First-principles data

gas-phase dissociative electron attachment e⁻ + SnCl2(NMe2)2 → SnCl(NMe2)2 + Cl⁻ by ωB97M-V//ωB97X-D3(BJ) (remark: not checked against measurements) => E<sub>th</sub> (thermochemical, 0 K) 0.13 eV
dissociative electron attachment to gas-phase MoO<sub>2</sub>F yielding MoOF⁻ + O by CCSD(T)//ωB97X-D3(BJ) (remark: not checked against measurements; some of this molecule's thresholds have a large triples correction) => E<sub>th</sub> (thermochemical, 0 K) 4.97 eV
gas-phase ion-pair formation e⁻ + n-C3F7 → C2F5⁺ + CF2⁻ + e⁻, parent molecule: heptafluoropropyl radical by ωB97M-V//ωB97X-D3(BJ) (remark: not checked against measurements) => E<sub>th</sub> (thermochemical, 0 K) 11.21 eV
the gas-phase dissociative electron attachment e⁻ + SbOBr3 → SbBr3 + O⁻ by r2SCAN-D4//ωB97X-D3(BJ) (remark: not checked against measurements) => E<sub>th</sub> (thermochemical, 0 K) 1.00 eV
gas-phase dissociative ionization e⁻ + Ge(tBu)Cl3 → Ge(tBu)Cl2⁺ + Cl + 2 e⁻ by B2GP-PLYP-D3(BJ)//ωB97X-D3(BJ) (remark: not checked against measurements) => E<sub>th</sub> (thermochemical, 0 K) 11.31 eV
the gas-phase ion-pair formation e⁻ + AlH(NH2)2 → AlH(NH2)⁺ + NH2⁻ + e⁻ by B2GP-PLYP-D3(BJ)//ωB97X-D3(BJ) (remark: not checked against measurements) => E<sub>th</sub> (thermochemical, 0 K) 10.74 eV
dissociative electron ionisation of isolated Ta(NH<sub>2</sub>) (products: Ta⁺, NH<sub>2</sub>, 2 e⁻) by CCSD(T)//ωB97X-D3(BJ) (remark: not checked against measurements; an atom's spin-orbit lowering may be too small) => E<sub>th</sub> (thermochemical, 0 K) 11.53 eV
the gas-phase dissociative electron attachment e⁻ + CF3SH → CF2SH + F⁻, parent molecule: trifluoromethanethiol by B2GP-PLYP-D3(BJ)//ωB97X-D3(BJ) (remark: not checked against measurements) => E<sub>th</sub> (thermochemical, 0 K) 1.71 eV
appearance of Cl⁺ from gaseous SiCl<sub>2</sub>BrI under electron impact (co-products: SiClBrI + 2 e⁻) by ωB97M-V//ωB97X-D3(BJ) (remark: not checked against measurements) => E<sub>th</sub> (thermochemical, 0 K) 17.53 eV
the gas-phase ion-pair formation e⁻ + WCl → W⁺ + Cl⁻ + e⁻ by CCSD(T)//ωB97X-D3(BJ) (remark: not checked against measurements; includes a large, rough spin-orbit shift) => E<sub>th</sub> (thermochemical, 0 K) 8.26 eV
the gas-phase dissociative electron attachment e⁻ + Si(NH2)(OMe)3 → Si(NH2)(OMe)2 + OCH3⁻ by B2GP-PLYP-D3(BJ)//ωB97X-D3(BJ) (remark: not checked against measurements) => E<sub>th</sub> (thermochemical, 0 K) 3.77 eV
gas-phase dissociative electron attachment e⁻ + BMe2(PH3) → BMe2⁻ + PH3 by ωB97M-V//ωB97X-D3(BJ) (remark: not checked against measurements) => E<sub>th</sub> (thermochemical, 0 K) 0.81 eV
dissociative electron attachment to gas-phase CrO<sub>2</sub>Br yielding CrO<sub>2</sub>⁻ + Br by r2SCAN-D4//ωB97X-D3(BJ) (remark: not checked against measurements) => E<sub>th</sub> (thermochemical, 0 K) 0.98 eV
the gas-phase dissociative ionization e⁻ + AlCl(SMe) → Al(SMe) + Cl⁺ + 2 e⁻ by ωB97M-V//ωB97X-D3(BJ) (remark: not checked against measurements) => E<sub>th</sub> (thermochemical, 0 K) 16.19 eV
gas-phase dissociative electron attachment e⁻ + tBu-amd → (CH3)3CNCNC(CH3)3⁻ (as loosely held pieces) + CH3, parent molecule: the neutral radical of the N,N'-di-tert-butylacetamidinato ligand by ωB97M-V//ωB97X-D3(BJ) (remark: not checked against measurements) => E<sub>th</sub> (thermochemical, 0 K) 0.94 eV
gas-phase dissociative electron attachment e⁻ + GeMe3Et → GeMe2Et + CH3⁻ by r2SCAN-D4//ωB97X-D3(BJ) (remark: not checked against measurements) => E<sub>th</sub> (thermochemical, 0 K) 3.29 eV
gas-phase dissociative electron attachment e⁻ + EtOH → CH2CH2OH⁻ + H, parent molecule: ethanol by r2SCAN-D4//ωB97X-D3(BJ) (remark: not checked against measurements) => E<sub>th</sub> (thermochemical, 0 K) 3.64 eV
gas-phase dissociative electron attachment e⁻ + MoCpCl2 → MoCpCl + Cl⁻ by r2SCAN-D4//ωB97X-D3(BJ) (remark: not checked against measurements) => E<sub>th</sub> (thermochemical, 0 K) 0.46 eV
the gas-phase ion-pair formation e⁻ + InMe(OSiMe3) → In(OSiMe3)⁺ + CH3⁻ + e⁻ by ωB97M-V//ωB97X-D3(BJ) (remark: not checked against measurements) => E<sub>th</sub> (thermochemical, 0 K) 9.01 eV
reaction Ru(C<sub>2</sub>H<sub>4</sub>)(CO)<sub>4</sub>(g) + e⁻ → Ru(CO)<sub>4</sub>⁻(g) + C<sub>2</sub>H<sub>4</sub>(g) by ωB97M-V//ωB97X-D3(BJ) (remark: not checked against measurements) => E<sub>th</sub> (thermochemical, 0 K) -0.45 eV
the gas-phase dissociative ionization e⁻ + V(O)Me → VO + CH3⁺ + 2 e⁻ by CCSD(T)//ωB97X-D3(BJ) (remark: not checked against measurements; some of this molecule's thresholds have a large triples correction) => E<sub>th</sub> (thermochemical, 0 K) 12.18 eV
gas-phase dissociative ionization e⁻ + SiF2(OtBu) → SiF2⁺ + OtBu + 2 e⁻ by ωB97M-V//ωB97X-D3(BJ) (remark: not checked against measurements) => E<sub>th</sub> (thermochemical, 0 K) 13.52 eV
gas-phase dissociative electron attachment e⁻ + Hdmamp → dmamp⁻ + H, parent molecule: 1-dimethylamino-2-methyl-2-propanol, dmamp: 1-dimethylamino-2-methyl-2-propoxyl radical by PBE0-D3(BJ)//ωB97X-D3(BJ) (remark: not checked against measurements) => E<sub>th</sub> (thermochemical, 0 K) 2.48 eV
the gas-phase dissociative ionization e⁻ + PFCl2 → PCl2 + F⁺ + 2 e⁻ by r2SCAN-D4//ωB97X-D3(BJ) (remark: not checked against measurements) => E<sub>th</sub> (thermochemical, 0 K) 22.43 eV
the gas-phase dissociative ionization e⁻ + MoFCl4 → MoCl4⁺ + F + 2 e⁻ by r2SCAN-D4//ωB97X-D3(BJ) (remark: not checked against measurements) => E<sub>th</sub> (thermochemical, 0 K) 12.20 eV
dissociative electron capture by gaseous PdOF to give PdO + F⁻ by B2GP-PLYP-D3(BJ)//ωB97X-D3(BJ) (remark: not checked against measurements) => E<sub>th</sub> (thermochemical, 0 K) 0.52 eV
reaction FeI(CO)<sub>3</sub>(g) + e⁻ → FeI(CO)<sub>2</sub>⁺(g) + CO(g) + 2e⁻ by B2GP-PLYP-D3(BJ)//ωB97X-D3(BJ) (remark: not checked against measurements; a ground state's spin is unsure) => E<sub>th</sub> (thermochemical, 0 K) 9.37 eV
the gas-phase dissociative ionization e⁻ + CHFClI → CHFI + Cl⁺ + 2 e⁻ by r2SCAN-D4//ωB97X-D3(BJ) => E<sub>th</sub> (thermochemical, 0 K) 16.31 eV
breakup of a free Al(OH) molecule into atomic aluminum and OH⁻ on electron capture by r2SCAN-D4//ωB97X-D3(BJ) (remark: not checked against measurements) => E<sub>th</sub> (thermochemical, 0 K) 3.84 eV
dissociative electron ionisation of isolated MoH(CO)<sub>4</sub> (products: MoH(CO)<sub>3</sub>, CO⁺, 2 e⁻) by PBE0-D3(BJ)//ωB97X-D3(BJ) (remark: not checked against measurements) => E<sub>th</sub> (thermochemical, 0 K) 15.64 eV
gas-phase dissociative electron attachment e⁻ + ZrCl(OEt) → Zr(OEt)⁻ + Cl by CCSD(T)//ωB97X-D3(BJ) (remark: not checked against measurements; a ground state's spin is unsure) => E<sub>th</sub> (thermochemical, 0 K) 4.65 eV
gas-phase dissociative ionization e⁻ + TiCl(OMe)3 → TiCl(OMe)2⁺ + OCH3 + 2 e⁻ by ωB97M-V//ωB97X-D3(BJ) (remark: not checked against measurements) => E<sub>th</sub> (thermochemical, 0 K) 11.32 eV